DFT results

baddeleyite (ZrO2), substitutional Ru impurity at the Zr site (Ru(Zr)), N↑ − N↓ equivalent to 1 μB at q = -3 and 0 μB at q = -4, higher-lying local minimum at q = -3
functional: DD-r²SCAN
remark: one charge is never the lowest (negative U); a lower electronic state was found; one vibration describes it poorly; such values missed their lab check
S (q = -3, from the q = -4 geometry): 54
effective mode energy in charge state -3, one-dimensional -3/-4 configuration coordinate: 29 meV
S (q = -4, from the q = -3 geometry): 53
effective mode energy in charge state -4, one-dimensional -3/-4 configuration coordinate: 28 meV

alpha-Al2O3 (space group R-3c), Ir on Al's site, net spin 2 μB at charge -2 and 1 μB at charge -3
functional: HISS
remark: one charge is never the lowest (negative U); the spin is unsure; a lower electronic state was found; one vibration describes it poorly; such values missed their lab check
S (q = -2, from the q = -3 geometry): 100
effective mode energy in charge state -2, one-dimensional -2/-3 configuration coordinate: 23 meV
S (q = -3, from the q = -2 geometry): 85
effective mode energy in charge state -3, one-dimensional -2/-3 configuration coordinate: 32 meV
emission FWHM at 0 K for hole capture in charge state -3: 0.58 eV

monoclinic HfO2 (space group P21/c), Ir on Hf's site, net spin 0 μB at charge -1 and 1 μB at charge -2
functional: HSE06
remark: a lower electronic state was found; one charge is never the lowest (negative U); one vibration describes it poorly; from an extrapolated curve; such values missed their lab check
S (q = -2, from the q = -1 geometry): 100

α-quartz SiO2 (space group P3221, trigonal), substitutional Nb impurity at the Si site (Nb(Si)), net spin moment: 2 μB for charge -1, 1 μB for charge -2
functional: r2SCAN
remark: a lower electronic state was found; one vibration describes it poorly; such values missed their lab check
S (q = -1, from the q = -2 geometry): 68
effective mode energy in charge state -1, one-dimensional -1/-2 configuration coordinate: 45 meV
effective mode energy in charge state -2, one-dimensional -1/-2 configuration coordinate: 41 meV
emission FWHM at 0 K for hole capture in charge state -2: 0.54 eV

4H-SiC (space group P63mc), interstitial Rh, net spin 2 μB at charge +1 and 1 μB at charge 0, in a metastable form at charge 0
functional: HSE06
remark: the spin is unsure; one vibration describes it poorly; such values missed their lab check
S (q = +1, from the q = 0 geometry): 29
effective mode energy in charge state +1, one-dimensional +1/0 configuration coordinate: 26 meV
S (q = 0, from the q = +1 geometry): 54
effective mode energy in charge state 0, one-dimensional +1/0 configuration coordinate: 22 meV
emission FWHM at 0 K for hole capture in charge state 0: 0.26 eV

beta-Ga2O3 (space group C2/m, monoclinic), substitutional As impurity at the O site (As(O)), 3-fold Ga-coordinated O site, mean distance 1.91 Å, total magnetic moment 0 μB for q = +1 and 1 μB for q = 0, metastable configuration for q = +1
functional: HSE06
remark: a lower electronic state was found; one charge is never the lowest (negative U); one vibration describes it poorly; from an extrapolated curve; such values missed their lab check
S (q = 0, from the q = +1 geometry): 49

β-Si3N4, native Si interstitial (Si(i)), net spin moment: 0 μB for charge 0, 1 μB for charge -1
functional: HSE06
remark: the spin is unsure; a lower electronic state was found; one vibration describes it poorly; such values missed their lab check
S (q = 0, from the q = -1 geometry): 32
effective mode energy in charge state 0, one-dimensional 0/-1 configuration coordinate: 34 meV
S (q = -1, from the q = 0 geometry): 45
effective mode energy in charge state -1, one-dimensional 0/-1 configuration coordinate: 29 meV
emission FWHM at 0 K for hole capture in charge state -1: 0.42 eV

diamond cubic Si, Au interstitial (Au(i)), N↑ − N↓ equivalent to 1 μB at q = 0 and 0 μB at q = -1, higher-lying local minimum at q = 0
functional: HSE06
remark: one charge is never the lowest (negative U); one vibration describes it poorly; such values missed their lab check
S (q = 0, from the q = -1 geometry): 43
effective mode energy in charge state 0, one-dimensional 0/-1 configuration coordinate: 9 meV
effective mode energy in charge state -1, one-dimensional 0/-1 configuration coordinate: 11 meV